crystal, system, method, Al-As distance (bond to the leaving group) [Å]
the second intermediate in the aqueous oxidation of the Al-As bond of AlCl2(H2O)-AsH2 (a cluster model of AlAs) by H2O2, "3 further explicit waters, etchant at 1 mol/L, multistep oxidation; at this point: with the bond whole and a new group other than water on the metal", B3LYP-D4/C-PCM, 2.743